According to PBE0-D3(BJ)/SMD//B3LYP-D4, H<sub>3</sub>O⁺-assisted Ga–P bond oxidation by H<sub>2</sub>O<sub>2</sub> in aqueous solution for the Ga(OH)<sub>2</sub>(H<sub>2</sub>O)-PH<sub>2</sub> cluster model of GaP (1 mol dm⁻³ preassociated etchant, 3 further water molecules treated explicitly, oxidation in more than one elementary step) (remark: this method missed its lab check; includes the metal's uptake of water; the metal may hold too few waters) has a Gibbs energy of the reactant complex relative to the separated reactants (25 °C) of -42.8 kJ/mol, a Gibbs energy of the first transition state relative to the separated reactants (P-O forms, O-O breaks and 2 H transfers, 25 °C) of 46.5 kJ/mol, a Gibbs energy of the first intermediate relative to the separated reactants (with the bond whole and no new group other than water on the metal after the oxidant has split, 25 °C) of -361.9 kJ/mol, a Gibbs energy of the second transition state relative to the separated reactants (H transfer, 25 °C) of -361.3 kJ/mol, a Gibbs energy of the second intermediate relative to the separated reactants (with the bond whole and no new group other than water on the metal after the oxidant has split, 25 °C) of -369.8 kJ/mol and a Gibbs energy of the third transition state relative to the separated reactants (Ga-O forms, 25 °C) of -349.0 kJ/mol.
According to PBE0-D3(BJ)/SMD//B3LYP-D4, the aqueous Ga(OH)<sub>2</sub>(H<sub>2</sub>O)-PH<sub>2</sub> + OH⁻ reaction (Ga–P cleavage, GaP cluster model) (1 further explicit water, etchant at 1 mol/L, hydrolysis) (remark: this method missed its lab check; includes the metal's uptake of water; the metal may hold too few waters; with so few waters the separated reactants lie too high, so the etchant seems too reactive) has a Gibbs energy of the reactant complex relative to the separated reactants (25 °C) of -76.7 kJ/mol, a Gibbs energy of the first transition state relative to the separated reactants (Ga-O forms and Ga-P breaks, 25 °C) of 25.6 kJ/mol, a Gibbs energy of the intermediate relative to the separated reactants (with the bond broken and no new group other than water on the metal, 25 °C) of -1.6 kJ/mol and a Gibbs energy of the product complex relative to the separated reactants (25 °C) of -79.0 kJ/mol.
At the LC-ωPBE-D3(BJ)/SMD//B3LYP-D4 level, attack of F⁻ in water that cleaves the Si–N bond at the Si(OH)-NH corner of a Si<sub>4</sub>(NH)<sub>6</sub> cage (a model of silicon nitride with the other corners H-capped) (microsolvated by 3 extra waters, 1 mol/L etchant, associative route) (remark: this method missed its lab check) shows a Gibbs energy of the reactant complex relative to the separated reactants (25 °C) of 17.1 kJ/mol, a Gibbs energy of the first transition state relative to the separated reactants (Si-F forms, 25 °C) of 49.9 kJ/mol, a Gibbs energy of the first intermediate relative to the separated reactants (adduct, 25 °C) of 36.5 kJ/mol, a Gibbs energy of the second transition state relative to the separated reactants (H transfer, 25 °C) of 50.4 kJ/mol, a Gibbs energy of the second intermediate relative to the separated reactants (adduct, 25 °C) of 45.6 kJ/mol and a Gibbs energy of the third transition state relative to the separated reactants (Si-N breaks, 25 °C) of 52.7 kJ/mol.
At the ωB97M-V/SMD//B3LYP-D4 level, the Si(OH)3-NHSi(OH)3 + H3PO4 reaction in water (Si–N bond breaking, silicon nitride cluster model) (with 3 extra explicit water molecules and 1 M etchant, via an associative route) (remark: this method missed its lab check) shows a Gibbs energy of the reactant complex relative to the separated reactants (25 °C) of 20.5 kJ/mol, a Gibbs energy of the first transition state relative to the separated reactants (Si-O forms, 25 °C) of 33.4 kJ/mol, a Gibbs energy of the intermediate relative to the separated reactants (adduct, 25 °C) of 16.1 kJ/mol, a Gibbs energy of the second transition state relative to the separated reactants (Si-N breaks, 25 °C) of 34.2 kJ/mol and a Gibbs energy of the product complex relative to the separated reactants (25 °C) of -48.8 kJ/mol.
According to ωB97M-V/SMD//B3LYP-D4, the oxidation of the Ge–Sn bond in the GeSn cluster model GeF<sub>3</sub>-SnH<sub>3</sub> by H<sub>2</sub>O<sub>2</sub> in aqueous solution (with 3 extra water molecules treated explicitly, 1 mol L⁻¹ etchant, oxidation via a multistep mechanism) (remark: this method missed its lab check) has a Gibbs energy of the reactant complex relative to the separated reactants (25 °C) of 25.2 kJ/mol, a Gibbs energy of the first intermediate relative to the separated reactants (with the bond whole, 25 °C) of 25.3 kJ/mol, a Gibbs energy of the second transition state relative to the separated reactants (Ge-O forms and Sn-O breaks, 25 °C) of 34.7 kJ/mol, a Gibbs energy of the second intermediate relative to the separated reactants (adduct, 25 °C) of 29.7 kJ/mol, a Gibbs energy of the third transition state relative to the separated reactants (Sn-O forms, Ge-Sn breaks and Ge-O breaks, 25 °C) of 74.5 kJ/mol and a Gibbs energy of the third intermediate relative to the separated reactants (with the bond broken and nothing in its place, 25 °C) of 21.1 kJ/mol.
At the r²SCAN-D4/SMD//B3LYP-D4 level, HCl attack on a GeCl(OH)<sub>2</sub>-OGeH<sub>3</sub> cluster representing GeO<sub>2</sub> with Ge–O bond rupture in aqueous medium (3 additional explicit water molecules, 1 M preassociated etchant, associative pathway) (remark: this method missed its lab check) shows a Gibbs energy of the reactant complex relative to the separated reactants (25 °C) of 9.3 kJ/mol, a Gibbs energy of the first transition state relative to the separated reactants (Ge-Cl forms, 25 °C) of 31.7 kJ/mol, a Gibbs energy of the first intermediate relative to the separated reactants (adduct, 25 °C) of 22.1 kJ/mol, a Gibbs energy of the second intermediate relative to the separated reactants (adduct, 25 °C) of 18.9 kJ/mol, a Gibbs energy of the third transition state relative to the separated reactants (Ge-O breaks, 25 °C) of 35.6 kJ/mol and a Gibbs energy of the product complex relative to the separated reactants (25 °C) of 16.5 kJ/mol.
At the ωB97M-V/C-PCM//B3LYP-D4 level, the aqueous cleavage of the Si-Si bond of Si(OH)-Si at a corner of a ten-atom cage cut from silicon and capped with H, as on a (111) face (a cluster model of silicon) by water (pure water, 3 explicit water molecules added, via the associative pathway) (remark: this method missed its lab check) shows a Gibbs energy of the reactant complex relative to the separated reactants (25 °C) of 16.5 kJ/mol, a Gibbs energy of the first intermediate relative to the separated reactants (adduct, 25 °C) of 96.0 kJ/mol, a Gibbs energy of the second intermediate relative to the separated reactants (with the bond broken and a new group on the center, 25 °C) of 113.6 kJ/mol and a Gibbs energy of the product complex relative to the separated reactants (25 °C) of -59.8 kJ/mol.
At the ωB97M-V/C-PCM//B3LYP-D4 level, Si–O bond cleavage in SiF<sub>3</sub>-OSiH<sub>3</sub> (a cluster model of SiO<sub>2</sub>) by H<sub>3</sub>PO<sub>4</sub> together with H<sub>3</sub>O⁺ in aqueous solution (3 additional explicit water molecules, 1 M preassociated etchant, associative pathway) (remark: this method missed its lab check) shows a Gibbs energy of the reactant complex relative to the separated reactants (25 °C) of 31.0 kJ/mol, a Gibbs energy of the first transition state relative to the separated reactants (Si-O forms, 25 °C) of 42.9 kJ/mol, a Gibbs energy of the first intermediate relative to the separated reactants (adduct, 25 °C) of 28.9 kJ/mol, a Gibbs energy of the second transition state relative to the separated reactants (H transfer, 25 °C) of 47.3 kJ/mol, a Gibbs energy of the second intermediate relative to the separated reactants (adduct, 25 °C) of 39.4 kJ/mol and a Gibbs energy of the product complex relative to the separated reactants (25 °C) of 37.0 kJ/mol.
At the PBE0-D3(BJ)/SMD//B3LYP-D4 level, the aqueous cleavage of the Zn-O bond of Zn(OH)(H2O)2-OGa(OH)2(H2O) (a cluster model of an oxide of In, Ga, Zn or Sn, such as IGZO or ITO) by HF with H3O⁺ (3 further explicit waters, etchant at 1 mol/L, its parts already together, a path on which the metal first binds the new group) (remark: this method missed its lab check; includes the metal's uptake of water; the metal may hold too few waters; forms with a further bridge, which can be much lower, were left out) shows a Gibbs energy of the reactant complex relative to the separated reactants (25 °C) of -67.4 kJ/mol, a Gibbs energy of the first transition state relative to the separated reactants (Zn-F forms, 25 °C) of -44.5 kJ/mol, a Gibbs energy of the intermediate relative to the separated reactants (with the bond whole and a new group other than water on the metal, 25 °C) of -65.3 kJ/mol, a Gibbs energy of the second transition state relative to the separated reactants (Zn-O breaks, 25 °C) of -49.9 kJ/mol and a Gibbs energy of the product complex relative to the separated reactants (25 °C) of -63.3 kJ/mol.
According to PBE0-D3(BJ)/SMD//B3LYP-D4, the aqueous cleavage of the Si-O bond of Si(CH3)2-O in the ring Si(CH3)2O(SiH2O)2 (a cluster model of a low-k organosilicate) by water (in neat water with 3 additional explicit waters, direct route without adduct formation) (remark: this method missed its lab check) has a Gibbs energy of the reactant complex relative to the separated reactants (25 °C) of 24.7 kJ/mol, a Gibbs energy of the transition state relative to the separated reactants (Si-O forms, Si-O breaks and 4 H transfers, 25 °C) of 130.7 kJ/mol and a Gibbs energy of the product complex relative to the separated reactants (25 °C) of 6.0 kJ/mol.
At the ωB97M-V/SMD//B3LYP-D4 level, the aqueous cleavage of the Si-N bond of Si(NH2)F2-NH2 (a cluster model of silicon nitride) by HF2⁻ (3 further explicit waters, etchant at 1 mol/L, associative path) (remark: this method missed its lab check) shows a Gibbs energy of the reactant complex relative to the separated reactants (25 °C) of 28.4 kJ/mol, a Gibbs energy of the first transition state relative to the separated reactants (Si-F forms, 25 °C) of 39.6 kJ/mol, a Gibbs energy of the first intermediate relative to the separated reactants (adduct, 25 °C) of -3.4 kJ/mol, a Gibbs energy of the second transition state relative to the separated reactants (2 H transfers, 25 °C) of 4.0 kJ/mol, a Gibbs energy of the second intermediate relative to the separated reactants (adduct, 25 °C) of -37.8 kJ/mol and a Gibbs energy of the third transition state relative to the separated reactants (Si-F forms, 25 °C) of -10.9 kJ/mol.
At the PBE0-D3(BJ)/SMD//B3LYP-D4 level, the Si-N bond-breaking reaction in wet etching of silicon nitride by aqueous F⁻ (cluster model Si(NH<sub>2</sub>)(OH)<sub>2</sub>-NH<sub>2</sub>) (microsolvated by 3 extra waters, 1 mol/L etchant, associative route) (remark: this method missed its lab check) shows a Gibbs energy of the reactant complex relative to the separated reactants (25 °C) of 14.4 kJ/mol, a Gibbs energy of the first transition state relative to the separated reactants (Si-F forms, 25 °C) of 58.7 kJ/mol, a Gibbs energy of the first intermediate relative to the separated reactants (adduct, 25 °C) of 36.4 kJ/mol, a Gibbs energy of the second transition state relative to the separated reactants (H transfer, 25 °C) of 42.0 kJ/mol, a Gibbs energy of the second intermediate relative to the separated reactants (adduct, 25 °C) of 30.8 kJ/mol and a Gibbs energy of the third intermediate relative to the separated reactants (adduct, 25 °C) of 24.8 kJ/mol.
According to ωB97M-V/C-PCM//B3LYP-D4, NH<sub>3</sub> attack on an In(OH)<sub>2</sub>(H<sub>2</sub>O)-OIn(OH)<sub>2</sub>(H<sub>2</sub>O) cluster representing In<sub>2</sub>O<sub>3</sub> with In–O bond rupture in aqueous medium (plus 3 explicit H2O, etchant conc. 1 M, route beginning with attachment of the incoming group to the metal) (remark: this method missed its lab check; includes the metal's uptake of water; the metal may hold too few waters; forms with a further bridge, which can be much lower, were left out) has a Gibbs energy of the reactant complex relative to the separated reactants (25 °C) of -61.8 kJ/mol, a Gibbs energy of the first transition state relative to the separated reactants (In-N forms, 25 °C) of -38.0 kJ/mol, a Gibbs energy of the intermediate relative to the separated reactants (with the bond whole and a new group other than water on the metal, 25 °C) of -95.8 kJ/mol, a Gibbs energy of the second transition state relative to the separated reactants (In-O breaks, 25 °C) of -48.0 kJ/mol and a Gibbs energy of the product complex relative to the separated reactants (25 °C) of -52.5 kJ/mol.
According to r²SCAN-D4/SMD//B3LYP-D4, the aqueous cleavage of the Si-O bond of Si(OH)2F-OSi(OH)3 (a cluster model of SiO2) by acid hydrolysis with H3O⁺ (3 further explicit waters, etchant at 1 mol/L, associative path) (remark: this method missed its lab check; probably too high, as the hydronium must stay beside the bond) has a Gibbs energy of the reactant complex relative to the separated reactants (25 °C) of 16.6 kJ/mol, a Gibbs energy of the first transition state relative to the separated reactants (Si-O forms, 25 °C) of 61.0 kJ/mol, a Gibbs energy of the first intermediate relative to the separated reactants (adduct, 25 °C) of 52.1 kJ/mol, a Gibbs energy of the second intermediate relative to the separated reactants (adduct, 25 °C) of 68.7 kJ/mol, a Gibbs energy of the third intermediate relative to the separated reactants (adduct, 25 °C) of 70.3 kJ/mol and a Gibbs energy of the product complex relative to the separated reactants (25 °C) of 43.1 kJ/mol.
According to PBE0-D3(BJ)/SMD//B3LYP-D4, the aqueous cleavage of the Ga-O bond of Ga(OH)2(H2O)-OZn(OH)(H2O)2 (a cluster model of an oxide of In, Ga, Zn or Sn, such as IGZO or ITO) by water (hydrolysis in pure H₂O, 3 explicit waters in addition to the reactants) (remark: this method missed its lab check; includes the metal's uptake of water; the metal may hold too few waters; forms with a further bridge, which can be much lower, were left out) has a Gibbs energy of the reactant complex relative to the separated reactants (25 °C) of -11.2 kJ/mol, a Gibbs energy of the transition state relative to the separated reactants (Ga-O breaks, 25 °C) of 39.4 kJ/mol and a Gibbs energy of the product complex relative to the separated reactants (25 °C) of -8.7 kJ/mol.
According to ωB97M-V/SMD//B3LYP-D4, the oxidation by CH3COOOH in aqueous solution of the Si–Ge bond in SiGe under native oxide (modeled as a Si(OSiH<sub>3</sub>)<sub>3</sub>-GeH<sub>3</sub> cluster) (with 3 extra water molecules treated explicitly, 1 mol L⁻¹ etchant, oxidation via a multistep mechanism) (remark: this method missed its lab check) has a Gibbs energy of the reactant complex relative to the separated reactants (25 °C) of 25.0 kJ/mol, a Gibbs energy of the intermediate relative to the separated reactants (adduct, 25 °C) of 75.0 kJ/mol, a Gibbs energy of the second transition state relative to the separated reactants (Ge-O forms, Si-Ge breaks, O-O breaks and 2 H transfers, 25 °C) of 86.4 kJ/mol and a Gibbs energy of the product complex relative to the separated reactants (25 °C) of -455.8 kJ/mol.
At the PBE0-D3(BJ)/SMD//B3LYP-D4 level, the aqueous cleavage of the Ge-Ge bond of GeH3-GeH3 (a cluster model of germanium) by HF (extra explicit H2O: 3, etchant: 1 mol/L, pathway: direct, no adduct) (remark: this method missed its lab check) shows a Gibbs energy of the reactant complex relative to the separated reactants (25 °C) of 25.6 kJ/mol and a Gibbs energy of the transition state relative to the separated reactants (Ge-F forms, Ge-Ge breaks and 4 H transfers, 25 °C) of 158.0 kJ/mol.
At the ωB97M-V/SMD//B3LYP-D4 level, the reaction of HF with the hafnium silicate model compound Hf(OH)<sub>3</sub>-OSi(OH)<sub>3</sub> to break the Hf–O bond under aqueous conditions (plus 3 explicit H2O, etchant conc. 1 M, route beginning with attachment of the incoming group to the metal) (remark: this method missed its lab check; includes the metal's uptake of water; the metal may hold too few waters; forms with a further bridge, which can be much lower, were left out) shows a Gibbs energy of the reactant complex relative to the separated reactants (25 °C) of -61.9 kJ/mol, a Gibbs energy of the first transition state relative to the separated reactants (Hf-F forms, 25 °C) of -5.2 kJ/mol, a Gibbs energy of the first intermediate relative to the separated reactants (with the bond whole and a new group other than water on the metal, 25 °C) of -90.2 kJ/mol, a Gibbs energy of the second transition state relative to the separated reactants (2 H transfers, 25 °C) of -49.7 kJ/mol, a Gibbs energy of the second intermediate relative to the separated reactants (with the bond whole and a new group other than water on the metal, 25 °C) of -56.9 kJ/mol and a Gibbs energy of the third transition state relative to the separated reactants (Hf-O breaks, 25 °C) of -25.8 kJ/mol.
According to r²SCAN-D4/SMD//B3LYP-D4, the aqueous cleavage of the Si-Ge bond of Si(GeH3)3-GeH3 (a cluster model of SiGe) by F⁻ (3 further explicit waters, etchant at 1 mol/L, associative path) (remark: this method missed its lab check) has a Gibbs energy of the reactant complex relative to the separated reactants (25 °C) of 30.7 kJ/mol, a Gibbs energy of the first transition state relative to the separated reactants (Si-F forms, 25 °C) of 70.8 kJ/mol, a Gibbs energy of the first intermediate relative to the separated reactants (adduct, 25 °C) of 62.6 kJ/mol, a Gibbs energy of the second intermediate relative to the separated reactants (with the bond broken and a new group on the center, 25 °C) of 89.9 kJ/mol, a Gibbs energy of the third transition state relative to the separated reactants (Si-O forms and H transfer, 25 °C) of 102.4 kJ/mol and a Gibbs energy of the product complex relative to the separated reactants (25 °C) of 10.0 kJ/mol.
At the ωB97M-V/SMD//B3LYP-D4 level, the aqueous cleavage of the Si-N bond of Si(CH3)(NH2)2-NHSiH3 (a cluster model of SiCN) by HF (3 further explicit waters, etchant at 1 mol/L, associative path) (remark: this method missed its lab check) shows a Gibbs energy of the reactant complex relative to the separated reactants (25 °C) of 0.0 kJ/mol, a Gibbs energy of the first transition state relative to the separated reactants (Si-O forms, 25 °C) of 23.8 kJ/mol, a Gibbs energy of the first intermediate relative to the separated reactants (adduct, 25 °C) of -2.3 kJ/mol, a Gibbs energy of the second transition state relative to the separated reactants (2 H transfers, 25 °C) of 14.5 kJ/mol, a Gibbs energy of the second intermediate relative to the separated reactants (adduct, 25 °C) of -0.6 kJ/mol and a Gibbs energy of the third transition state relative to the separated reactants (2 H transfers, 25 °C) of 3.2 kJ/mol.
At the ωB97M-V/SMD//B3LYP-D4 level, the aqueous oxidation of the Si-Ge bond of Si(GeH3)(OH)2-GeH3 (a cluster model of SiGe) by H2O2 with NH3 (3 further explicit waters, etchant at 1 mol/L, its parts already together, multistep oxidation) (remark: this method missed its lab check) shows a Gibbs energy of the reactant complex relative to the separated reactants (25 °C) of 16.7 kJ/mol, a Gibbs energy of the first transition state relative to the separated reactants (Si-O forms and H transfer, 25 °C) of 41.1 kJ/mol, a Gibbs energy of the intermediate relative to the separated reactants (adduct, 25 °C) of 25.1 kJ/mol, a Gibbs energy of the second transition state relative to the separated reactants (Ge-O forms, Si-Ge breaks, O-O breaks and H transfer, 25 °C) of 42.7 kJ/mol and a Gibbs energy of the product complex relative to the separated reactants (25 °C) of -446.3 kJ/mol.
According to ωB97M-V/SMD//B3LYP-D4, H<sub>3</sub>PO<sub>4</sub> attack on a Si(OH)<sub>3</sub>-NHBH<sub>2</sub> cluster representing SiBN with Si–N bond rupture in aqueous medium (extra explicit H2O: 3, etchant: 1 mol/L, pathway: direct, no adduct) (remark: this method missed its lab check) has a Gibbs energy of the reactant complex relative to the separated reactants (25 °C) of 18.3 kJ/mol, a Gibbs energy of the transition state relative to the separated reactants (Si-O forms and Si-N breaks, 25 °C) of 99.5 kJ/mol and a Gibbs energy of the product complex relative to the separated reactants (25 °C) of -27.8 kJ/mol.
At the ωB97M-V/C-PCM//B3LYP-D4 level, the aqueous cleavage of the Sb-O bond of Sb(OH)2-OSb(OH)2 (a cluster model of the native oxide of a III-V compound of Sb) by HF (microsolvated by 3 extra waters, 1 mol/L etchant, associative route) (remark: this method missed its lab check) shows a Gibbs energy of the reactant complex relative to the separated reactants (25 °C) of 20.8 kJ/mol, a Gibbs energy of the first intermediate relative to the separated reactants (adduct, 25 °C) of 25.3 kJ/mol, a Gibbs energy of the second transition state relative to the separated reactants (2 H transfers, 25 °C) of 30.6 kJ/mol, a Gibbs energy of the second intermediate relative to the separated reactants (adduct, 25 °C) of -2.7 kJ/mol and a Gibbs energy of the product complex relative to the separated reactants (25 °C) of 6.7 kJ/mol.
At the LC-ωPBE-D3(BJ)/SMD//B3LYP-D4 level, the aqueous cleavage of the Hf-O bond of Hf(OH)3-OZr(OH)3 (a cluster model of doped or mixed HfO2) by water (hydrolysis in pure H₂O, 3 explicit waters in addition to the reactants) (remark: this method missed its lab check; includes the metal's uptake of water; the metal may hold too few waters; forms with a further bridge, which can be much lower, were left out) shows a Gibbs energy of the reactant complex relative to the separated reactants (25 °C) of -77.7 kJ/mol, a Gibbs energy of the transition state relative to the separated reactants (Hf-O breaks, 25 °C) of -17.7 kJ/mol and a Gibbs energy of the product complex relative to the separated reactants (25 °C) of -25.9 kJ/mol.
At the ωB97M-V/C-PCM//B3LYP-D4 level, the breaking of the germanium–oxygen bond of GeF<sub>3</sub>-OSiH<sub>3</sub>, a cluster mimicking the oxide formed from SiGe, by the F⁻ ion in water (microsolvated by 3 extra waters, 1 mol/L etchant, associative route) (remark: this method missed its lab check) shows a Gibbs energy of the reactant complex relative to the separated reactants (25 °C) of 47.8 kJ/mol, a Gibbs energy of the first intermediate relative to the separated reactants (adduct, 25 °C) of -68.1 kJ/mol, a Gibbs energy of the second transition state relative to the separated reactants (Ge-F forms and 3 H transfers, 25 °C) of -49.9 kJ/mol, a Gibbs energy of the second intermediate relative to the separated reactants (adduct, 25 °C) of -96.5 kJ/mol, a Gibbs energy of the third transition state relative to the separated reactants (2 H transfers, 25 °C) of -67.8 kJ/mol and a Gibbs energy of the third intermediate relative to the separated reactants (adduct, 25 °C) of -80.9 kJ/mol.
According to LC-ωPBE-D3(BJ)/SMD//B3LYP-D4, the Si-N bond-breaking reaction in wet etching of silicon nitride by aqueous F⁻ (cluster model Si(NHSiH<sub>3</sub>)<sub>2</sub>F-NHSiH<sub>3</sub>) (microsolvated by 3 extra waters, 1 mol/L etchant, associative route) (remark: this method missed its lab check) has a Gibbs energy of the reactant complex relative to the separated reactants (25 °C) of 27.6 kJ/mol, a Gibbs energy of the first transition state relative to the separated reactants (Si-O forms and H transfer, 25 °C) of 73.7 kJ/mol, a Gibbs energy of the first intermediate relative to the separated reactants (adduct, 25 °C) of 46.1 kJ/mol, a Gibbs energy of the second transition state relative to the separated reactants (2 H transfers, 25 °C) of 74.3 kJ/mol, a Gibbs energy of the second intermediate relative to the separated reactants (adduct, 25 °C) of 37.0 kJ/mol and a Gibbs energy of the third transition state relative to the separated reactants (Si-F forms, 25 °C) of 88.9 kJ/mol.
According to PBE0-D3(BJ)/SMD//B3LYP-D4, the aqueous cleavage of the B-O bond of [B(OH)F2-OSiH3]⁻ (a cluster model of borosilicate glass) by H3PO4 (with 3 extra water molecules treated explicitly, 1 mol L⁻¹ etchant, via a dissociative pathway) (remark: this method missed its lab check) has a Gibbs energy of the reactant complex relative to the separated reactants (25 °C) of 1.2 kJ/mol, a Gibbs energy of the first transition state relative to the separated reactants (B-O breaks and H transfer, 25 °C) of 53.4 kJ/mol, a Gibbs energy of the intermediate relative to the separated reactants (with the bond broken and nothing in its place, 25 °C) of 47.8 kJ/mol and a Gibbs energy of the product complex relative to the separated reactants (25 °C) of 0.4 kJ/mol.
At the r²SCAN-D4/SMD//B3LYP-D4 level, Hf–O bond cleavage in Hf(OH)<sub>3</sub>-OHf(OH)<sub>3</sub> (a cluster model of HfO<sub>2</sub>) by Cl⁻ in aqueous solution (plus 3 explicit H2O, etchant conc. 1 M, route beginning with attachment of the incoming group to the metal) (remark: this method missed its lab check; includes the metal's uptake of water; the metal may hold too few waters; forms with a further bridge, which can be much lower, were left out) shows a Gibbs energy of the reactant complex relative to the separated reactants (25 °C) of -80.4 kJ/mol, a Gibbs energy of the first transition state relative to the separated reactants (Hf-Cl forms, 25 °C) of -55.3 kJ/mol, a Gibbs energy of the intermediate relative to the separated reactants (with the bond whole and a new group other than water on the metal, 25 °C) of -98.4 kJ/mol, a Gibbs energy of the second transition state relative to the separated reactants (Hf-O breaks, 25 °C) of -40.8 kJ/mol and a Gibbs energy of the product complex relative to the separated reactants (25 °C) of -48.8 kJ/mol.
According to r²SCAN-D4/SMD//B3LYP-D4, the aqueous cleavage of the Ga-O bond of [Ga(H2O)5-OH2]³⁺ by water (3 extra explicit H2O, pure water, water-exchange reaction) (remark: this method missed its lab check; continuum solvation is poor at so high a charge) has a Gibbs energy of the reactant complex relative to the separated reactants (25 °C) of -51.0 kJ/mol, a Gibbs energy of the transition state relative to the separated reactants (Ga-O breaks, 25 °C) of -1.2 kJ/mol and a Gibbs energy of the product complex relative to the separated reactants (25 °C) of -46.7 kJ/mol.
At the r²SCAN-D4/SMD//B3LYP-D4 level, Si–C acid hydrolysis by H<sub>3</sub>O⁺(aq) in SiC or SiCO modeled as a Si(OH)<sub>2</sub>F-CH<sub>2</sub>SiH<sub>3</sub> cluster (extra explicit H2O: 3, etchant: 1 mol/L, pathway: direct, no adduct) (remark: this method missed its lab check; probably too high, as the hydronium must stay beside the bond) shows a Gibbs energy of the reactant complex relative to the separated reactants (25 °C) of 25.7 kJ/mol, a Gibbs energy of the first transition state relative to the separated reactants (H transfer, 25 °C) of 155.4 kJ/mol, a Gibbs energy of the intermediate relative to the separated reactants (with the bond whole, 25 °C) of 149.6 kJ/mol and a Gibbs energy of the product complex relative to the separated reactants (25 °C) of -39.4 kJ/mol.
At the ωB97M-V/C-PCM//B3LYP-D4 level, the aqueous cleavage of the Si-O bond of Si(OSi(OH)3)(OH)2-OSi(OH)3 (a cluster model of SiO2) by HF with H3O⁺ (3 additional explicit water molecules, 1 M preassociated etchant, associative pathway) (remark: this method missed its lab check) shows a Gibbs energy of the reactant complex relative to the separated reactants (25 °C) of 18.4 kJ/mol, a Gibbs energy of the first transition state relative to the separated reactants (Si-F forms and H transfer, 25 °C) of 58.5 kJ/mol, a Gibbs energy of the first intermediate relative to the separated reactants (adduct, 25 °C) of 17.3 kJ/mol, a Gibbs energy of the second intermediate relative to the separated reactants (adduct, 25 °C) of 47.9 kJ/mol, a Gibbs energy of the third intermediate relative to the separated reactants (adduct, 25 °C) of 34.9 kJ/mol and a Gibbs energy of the fourth transition state relative to the separated reactants (Si-O breaks, 25 °C) of 34.0 kJ/mol.
At the DLPNO-CCSD(T)/CBS//B3LYP-D4 plus ωB97M-V/SMD solvation level, the aqueous cleavage of the Si-Si bond of SiH(OH)2-SiH3 (a cluster model of silicon) by water (3 further explicit waters, in pure water, direct path with no adduct) (remark: this method missed its lab check) shows a Gibbs energy of the reactant complex relative to the separated reactants (25 °C) of 11.0 kJ/mol, a Gibbs energy of the first transition state relative to the separated reactants (Si-O forms, Si-Si breaks and H transfer, 25 °C) of 106.9 kJ/mol, a Gibbs energy of the intermediate relative to the separated reactants (with the bond broken and a new group on the center, 25 °C) of 84.4 kJ/mol and a Gibbs energy of the product complex relative to the separated reactants (25 °C) of -99.6 kJ/mol.